{"formula": "an isolated pair of neutral N and Kr atoms", "case": "lowest electronic state found, spin-unrestricted", "xc": "scalar-relativistic r2SCAN", "net number of unpaired electrons at 3 Å": 3, "net number of unpaired electrons at 3.25 Å": 3}
{"formula": "gas-phase conversion of Rh(CH2CHCH2)3 to Rh(CH2CHCH2)2(NH2NH) via protonolysis by N2H4 with release of CH3CHCH2", "xc": "ωB97M-V//ωB97X-D3(BJ)", "remark": "this method missed its lab check on transition metals' reaction enthalpies", "ΔHr(T = 298 K) [kJ mol⁻¹]": 22.5, "ΔGr at 1 bar and 100 °C [kJ mol⁻¹]": 17.3, "ΔGr at 1 bar and 200 °C [kJ mol⁻¹]": 15.9, "ΔGr at 1 bar and 300 °C [kJ mol⁻¹]": 14.5, "ΔGr at 1 bar and 400 °C [kJ mol⁻¹]": 13.0}
{"formula": "isolated neutral Ar–Hf atom pair", "case": "vs. Ecm, classical scattering on the repulsive part of V(r), lowest state found", "xc": "scalar-relativistic ωB97M-V", "remark": "not checked against measurements", "cross section for momentum transfer at an energy of 100 eV [Å²]": 4.35, "cross section for momentum transfer at an energy of 300 eV [Å²]": 2.61, "cross section for momentum transfer at an energy of 1000 eV [Å²]": 1.38, "cross section for momentum transfer at an energy of 3000 eV [Å²]": 0.712}
{"formula": "lanthanum-doped wurtzite GaN (16.7% of cation sites)", "case": "zero pressure, single Ga40La8N48 SQS realization, uniform (no nucleation or domain walls) switching through the layered hexagonal structure", "xc": "DFT-LDA", "remark": "not checked against measurements", "barrier height for polarization switching [meV per formula unit]": 391.9, "E_reversed − E_initial (dopants fixed in place) [meV per formula unit]": 9.9, "spontaneous polarization Ps (half the switched charge along c) [μC/cm2]": 122.1}
{"formula": "vapor-phase CH4 addition to MoO2Cl2 producing Mo(CH3O)(OH)Cl2", "xc": "PBE0-D3(BJ)//ωB97X-D3(BJ)", "remark": "not checked against measurements", "ΔHr(T = 298 K) [kJ mol⁻¹]": 100.9}
{"formula": "short-circuited IrO2(100)/HfO2(001)/IrO2(100) capacitor with a polar Pca2_1 film and O-terminated electrodes", "case": "8 cation planes thick, rutile IrO2 strained to fit the film, abrupt single-domain model, polarization counted from cubic fluorite", "xc": "spin-polarized r2SCAN+rVV10 on geometries relaxed without spin", "remark": "the same calculation in r2SCAN+rVV10 missed its lab check; the electrode is strained by up to 5.1%; includes any change in the interface's bonding", "change in electron Schottky barrier height on polarization reversal (P away from minus toward the electrode) [eV]": 1.92}
{"formula": "Ru", "sg": "P63/mmc", "case": "free-standing 0.7 nm thick (10-10) film, 6 atomic layers, both faces Ru-terminated and cut 0.78 Å above the next layer, with 8.7 N atoms/nm² adsorbed in an ordered layer on the top face", "xc": "r2SCAN meta-GGA", "remark": "this method missed its lab check on elements' work functions; magnetic here, unlike the bulk, perhaps spuriously", "electron work function W, mean of the top and bottom sides [eV]": 5.21}
{"formula": "clean W(100)", "case": "one impact of a neutral 8 eV He atom, incident along the normal, on a line that passes 0.35 Å from W 1.5 Å below the top and 1.87 Å from W 3.1 Å below the top, slab at 0 K, depths below the host's highest atom, negative above it", "xc": "r2SCAN molecular dynamics", "remark": "one trajectory, not a mean", "potential energy gained by the system at time 0.7 fs [eV]": 0.11, "potential energy gained by the system at time 4 fs [eV]": 0.36, "potential energy gained by the system at time 7.5 fs [eV]": 0.98, "potential energy gained by the system at time 11.1 fs [eV]": 2.19, "potential energy gained by the system at time 15.2 fs [eV]": 3.80, "potential energy gained by the system at time 20 fs [eV]": 7.15}
{"formula": "ZrAl", "sg": "Cmcm", "case": "off-center Cl on Al's site", "xc": "RPBE", "remark": "not checked against measurements", "E_f − E_f,min for Cl sites, Zr-rich limit bounded by zero native defect formation energy [eV]": 0.00, "E_f − E_f,min for Cl sites, Al-rich limit bounded by zero native defect formation energy [eV]": 0.00, "formation energy relative to the most stable Cl site, at the midpoint of the chemical potential range [eV]": 0.00}
{"formula": "low-density non-crystalline InGaZnO4 (mass density 4.75 g/cm³)", "case": "In atom (neighbours O at 2.03, 2.08, 2.10, 2.27 and 2.34 Å; nearest metal Zn at 2.93 Å; 2.61 Å from the defect) at interstitial H (charge +1; as a hydroxyl; nearest metals In at 2.6 Å, In at 2.6 Å, In at 3.0 Å, Ga at 3.0 Å and Zn at 3.3 Å)", "xc": "r2SCAN meta-GGA", "remark": "such values missed their lab check, which had only other elements; a learned potential made the glass", "¹¹⁵In nuclear quadrupole coupling constant (C_Q) [MHz]": -362, "quadrupole asymmetry parameter η": 0.80}
{"formula": "amorphous SiO2 surface carrying 4.1 × 10¹⁴ OH/cm²", "case": "band of the rock of CH2 bonded to C and N (mixed with the rock of CH3 bonded to C; the lower in wavenumber of 2 such; 3 modes per cell) at the reacting site after the step O-H* + Hf(NEtMe)4 → O-Hf(NEtMe)3* + HNEtMe, cell area 1.5 nm²", "xc": "r2SCAN+rVV10", "remark": "one small patch, and a learned potential made the glass; the product may have lower forms", "relative weight of the specified vibration in the band [%]": 45}
{"formula": "B2 ScRu", "sg": "No. 221", "xc": "TASK", "remark": "not checked against measurements", "combined area of the spin-up and spin-down Fermi surfaces [Å⁻²]": 46.6, "average carrier speed at the Fermi level [×10⁵ m/s]": 8.33, "electronic density of states at the Fermi energy, N(EF) [states/(eV atom)]": 0.665}